diamond cubic Si [Fd-3m], vacancy-assisted diffusion of substitutional boron on silicon sites, path: the lowest for long-range travel, charge 0 | r²SCAN (remark: a rival form or path lies close; this method missed its lab check) | Em(ΔV/V0 = -1.5%, hydrostatic strain): 2.395 eV | Em(ΔV/V0 = +1.5%, hydrostatic strain): 2.562 eV | minimum hopping barrier among orientations at ε_biaxial = +2% in the (001) plane: 2.629 eV | migration energy at -1% strain under uniaxial stress along [110], most favorable orientation: 2.483 eV | migration energy at +1% strain under uniaxial stress along [110], most favorable orientation: 2.461 eV
monoclinic HfO2 [P21/c], C migration by the interstitial mechanism, path: the lowest for long-range travel within one plane, charge -2 | r²SCAN (remark: a rival form or path lies close; not checked against measurements) | Em(ΔV/V0 = -1.5%, hydrostatic strain): 2.114 eV | Em(ΔV/V0 = +1.5%, hydrostatic strain): 2.125 eV | diffusion barrier at +2% equibiaxial strain in the (001) plane: 2.219 eV | activation energy for migration with uniaxial stress along [100] giving -1% strain: 2.038 eV | activation energy for migration with uniaxial stress along [100] giving +1% strain: 2.151 eV
sapphire (Al2O3), diffusion of interstitial gallium, path: the lowest for long-range travel, charge +1 | r²SCAN (remark: a rival form or path lies close; not checked against measurements) | Em(ΔV/V0 = -1.5%, hydrostatic strain): 1.841 eV | Em(ΔV/V0 = +1.5%, hydrostatic strain): 1.845 eV | diffusion barrier at +2% equibiaxial strain in the (001) plane: 1.886 eV | migration energy at -1% strain under uniaxial stress along [100], most favorable orientation: 1.805 eV
zinc-blende GaAs [F-43m], Al migration by the vacancy mechanism, path: the lowest for long-range travel, on Ga's site, paired with a vacancy of Ga, charge -3 | r²SCAN (remark: a rival form or path lies close; this method missed its lab check) | Em(ΔV/V0 = -1.5%, hydrostatic strain): 2.025 eV | Em(ΔV/V0 = +1.5%, hydrostatic strain): 2.009 eV | minimum hopping barrier among orientations at ε_biaxial = -2% in the (001) plane: 1.852 eV | minimum hopping barrier among orientations at ε_biaxial = +2% in the (001) plane: 1.869 eV | migration energy at -1% strain under uniaxial stress along [110], most favorable orientation: 1.962 eV | migration energy at +1% strain under uniaxial stress along [110], most favorable orientation: 1.986 eV
anatase (TiO2), diffusion of interstitial silicon, path: the lowest for long-range travel, charge +4 | r²SCAN (remark: not checked against measurements) | Em(ΔV/V0 = -1.5%, hydrostatic strain): 1.667 eV | Em(ΔV/V0 = +1.5%, hydrostatic strain): 1.767 eV | diffusion barrier at -2% equibiaxial strain in the (001) plane: 1.733 eV | diffusion barrier at +2% equibiaxial strain in the (001) plane: 1.686 eV | migration energy at -1% strain under uniaxial stress along [100], most favorable orientation: 1.711 eV | migration energy at +1% strain under uniaxial stress along [100], most favorable orientation: 1.705 eV
4H-SiC, diffusion of interstitial arsenic, path: the lowest for long-range travel within one plane, charge +1 | r²SCAN (remark: a change of spin could lower the barrier; a rival form or path lies close; the supercell may bias an open shell's anisotropy; not checked against measurements) | Em(ΔV/V0 = -1.5%, hydrostatic strain): 3.033 eV | Em(ΔV/V0 = +1.5%, hydrostatic strain): 3.291 eV | diffusion barrier at -2% equibiaxial strain in the (001) plane: 3.108 eV | diffusion barrier at +2% equibiaxial strain in the (001) plane: 3.229 eV | migration energy at -1% strain under uniaxial stress along [100], most favorable orientation: 3.228 eV | migration energy at +1% strain under uniaxial stress along [100], most favorable orientation: 3.230 eV